With optB86b-vdW, we obtain for bilayer MoSSe with the S–S interface (Se–Mo–S/S–Mo–Se) and AbA BcB stacking (under a vertical pressure of 2 GPa, sites lettered from the bottom, anions in capitals) (remark: not checked against measurements) an electrostatic potential step (vacuum above minus below) of -102.0 mV, an interlayer shear mode of rigid layers of 25.9 cm-1, an interlayer breathing mode of rigid layers of 44.3 cm-1, a splitting of the top two valence bands at K of 107 meV and a mean electrostatic potential at the upper layer's atoms minus the lower's of -99.5 mV.
With HSE06-D3(BJ) on r2SCAN+rVV10 geometries, we obtain for a bilayer of BiTeI (Te-Bi-I from the bottom) midway between AbC AcB and AbC BaC stacking (sites lettered from the bottom, anions in capitals) (remark: not checked against measurements) an electrostatic potential step (vacuum above minus below) of -898.7 mV.
With HSE06-D3(BJ) on r2SCAN+rVV10 geometries, we obtain for a parallel bilayer of GaSe-type AlS on GaS in AbbA BccB stacking (sites lettered from the bottom, anions in capitals, strained to a common lattice) (remark: not checked against measurements) an electrostatic potential step (vacuum above minus below) of 20.6 mV.
With optB86b-vdW, we obtain for an anti-aligned CaI₂ bilayer in the AbC AcB registry (sites lettered from the bottom, anions in capitals) (remark: not checked against measurements) an electrostatic potential step (vacuum above minus below) of -5.7 mV, an interlayer shear mode of rigid layers of 12.5 cm-1, an interlayer breathing mode of rigid layers of 24.8 cm-1 and a mean electrostatic potential at the upper layer's atoms minus the lower's of -6.6 mV.
Calculations on a bilayer of PtSSe (S-Pt-Se from the bottom) on ZrS2 in AbC AbC stacking (sites lettered from the bottom, anions in capitals, strained to a common lattice) with HSE06-D3(BJ) on r2SCAN+rVV10 geometries (remark: not checked against measurements) yield an electrostatic potential step (vacuum above minus below) of 662.8 mV.
Calculations on a bilayer of GaSe-type Ga2SeTe (Se-Ga-Ga-Te from the bottom) on ZrSe2 in AbC BccB stacking (sites lettered from the bottom, anions in capitals, strained to a common lattice) with optB86b-vdW (remark: not checked against measurements; rough, as the gap is nearly or fully closed) yield an electrostatic potential step (vacuum above minus below) of 387.6 mV, an interlayer shear mode of rigid layers of 10.8 cm-1 and an interlayer breathing mode of rigid layers of 27.1 cm-1.
Calculations on a bilayer of ZrSSe (Se-Zr-S from the bottom) on GaSe midway between AbbA BcA and AbbA CaB stacking (sites lettered from the bottom, anions in capitals, strained to a common lattice) with optB86b-vdW (remark: not checked against measurements) yield an electrostatic potential step (vacuum above minus below) of -35.3 mV.
Calculations on HfSSe (S-Hf-Se from the top) on ZrS₂ in the AbC BcA stacking (sites lettered from the bottom, anions in capitals, strained to a common lattice) with optB86b-vdW (remark: not checked against measurements) yield an electrostatic potential step (vacuum above minus below) of 57.0 mV, an interlayer shear mode of rigid layers of 11.0 cm-1 and an interlayer breathing mode of rigid layers of 33.6 cm-1.
Calculations on a SnSSe/HfSe₂ van der Waals bilayer midway between AbC AcB and AbC BaC stacking, upper SnSSe layer with S facing HfSe₂, Se facing vacuum and Sn in between (sites lettered from the bottom, anions in capitals, strained to a common lattice) with HSE06-D3(BJ) on r2SCAN+rVV10 geometries (remark: not checked against measurements) yield an electrostatic potential step (vacuum above minus below) of 294.2 mV.
Calculations on a bilayer of ZrSSe (S-Zr-Se from the bottom) on PtSe₂ in AbC AcB stacking (sites lettered from the bottom, anions in capitals, strained to a common lattice) with optB86b-vdW (remark: not checked against measurements) yield an electrostatic potential step (vacuum above minus below) of 84.8 mV, an interlayer shear mode of rigid layers of 12.0 cm-1 and an interlayer breathing mode of rigid layers of 27.9 cm-1.
With optB86b-vdW, we obtain for a bilayer of SnSSe (Se-Sn-S from the bottom) on ZrSe2 in AbC BcA stacking (sites lettered from the bottom, anions in capitals, strained to a common lattice) (remark: not checked against measurements) an electrostatic potential step (vacuum above minus below) of -415.4 mV, an interlayer shear mode of rigid layers of 12.4 cm-1 and an interlayer breathing mode of rigid layers of 30.5 cm-1.
Calculations on a bilayer of GaSe-type In2SeTe (Se-In-In-Te from the bottom) in AbbA AccA stacking (sites lettered from the bottom, anions in capitals) with HSE06-D3(BJ) on r2SCAN+rVV10 geometries (remark: not checked against measurements) yield an electrostatic potential step (vacuum above minus below) of 575.0 mV.
Calculations on a bilayer of GaSe-type Ga2SSe (S-Ga-Ga-Se from the bottom) on SnS2 in AbC BaaB stacking (sites lettered from the bottom, anions in capitals, strained to a common lattice) with HSE06-D3(BJ) on r2SCAN+rVV10 geometries (remark: not checked against measurements) yield an electrostatic potential step (vacuum above minus below) of 210.7 mV.
Calculations on bilayer WSSe with the Se–Se interface (S–W–Se/Se–W–S) and AbA BcB stacking (under a vertical pressure of 4 GPa, sites lettered from the bottom, anions in capitals) with HSE06-D3(BJ) on r2SCAN+rVV10 geometries (remark: not checked against measurements) yield an electrostatic potential step (vacuum above minus below) of -74.7 mV.
With optB86b-vdW, we obtain for a bilayer of HfSSe (Se-Hf-S from the bottom) on HfS₂ in AbC BaC stacking (sites lettered from the bottom, anions in capitals, strained to a common lattice) (remark: not checked against measurements) an electrostatic potential step (vacuum above minus below) of -71.7 mV, an interlayer shear mode of rigid layers of 12.7 cm-1 and an interlayer breathing mode of rigid layers of 29.5 cm-1.
Calculations on a bilayer of HfSSe (S-Hf-Se from the bottom) on HfSe₂ in AbC CaB stacking (sites lettered from the bottom, anions in capitals, strained to a common lattice) with rev-vdW-DF2 (remark: not checked against measurements) yield an electrostatic potential step (vacuum above minus below) of -37.4 mV.